Simulation summary

crystal; space group; case; method; magnetic moment [μB per atom]
rhombohedral MnSe; R-3m; +1% isotropic strain within the (0001) plane; PBEsol+U; 0.0